First-principles data

anatase TiO$_2$ co-doped with 3 Ga and 3 Ta on Ti sites per 8 formula units, one special quasirandom structure, stress-free, space group P1 by HSE06 on r2SCAN+rVV10 geometries (remark: not checked against measurements) -> calculated VBM–CBM gap 3.8 eV
gaseous Si2H6, name: disilane by CCSD(T)//ωB97X-D3(BJ) -> vertical ionization potential 10.66 eV, adiabatic ionization energy 9.58 eV
isolated neutral Li–Cl atom pair, lowest-lying state found, measured from the free-atom dissociation limit by scalar-relativistic LDA (remark: not checked against measurements) -> pair interaction energy at an interatomic distance of 1.2 Å 5.477 eV, pair interaction energy at an interatomic distance of 1.3 Å 1.619 eV, pair interaction energy at an interatomic distance of 1.4 Å -1.023 eV, pair interaction energy at an interatomic distance of 1.5 Å -2.781 eV
hexagonal Ru(20$\bar{2}$3) surface (P6$_3$/mmc), miscut from (10$\bar{1}$1), no reconstruction, short first interlayer spacing on the terrace, lowest-energy step-edge termination (PBEsol), minimum coordination number 7 at Ru by RPBE on rescaled PBEsol geometries (remark: not checked against measurements) -> electron work function 4.5 eV; vs measured: Ru (hcp, P63/mmc): work function 4.71 eV (298 K)